First-principles data

silanol-terminated SiO2 (α-cristobalite, (101) face) with 4.9 single ≡Si–OH sites per nm², surface O atom (bonded to H and Si, and to Sr of the adsorbate; 0.1 Å above the adsorbate-free surface's top heavy atom; one of 2 alike) beside reacted Sr(C5Me5)2 (split into C10H15Sr (on O) and C10H16 (with H from the slab, with no bond to the surface)), surface coverage 0.61 nm⁻² by r²SCAN ΔSCF on r²SCAN+rVV10 geometries (remark: its lab check passed, but had no case like this; other products may be lower) → O 1s BE (vs. E_vac of the adsorbate-free surface, one-point calibration to experiment) 539.06 eV, ΔBE(O 1s) vs. the substrate peak 1.09 eV, initial-state contribution to the O 1s core-level shift relative to the substrate peak 0.75 eV, screening component of the substrate-referenced oxygen 1s binding-energy shift 0.34 eV